{"formula": "an interstitial O2 molecule in amorphous InGaZnO4 of low density (4.75 g/cm³)", "case": "charge -1, as a superoxide ion, with O bonded to Zn at 2.11 Å, and O bonded to In at 2.20 Å", "xc": "r²SCAN", "remark": "a learned potential made the glass", "d(O–O) [Å]": 1.325, "highest harmonic wavenumber of the defect with the host atoms frozen [cm^-1]": 1168, "mean QTAIM charge of those O atoms [e]": -0.38}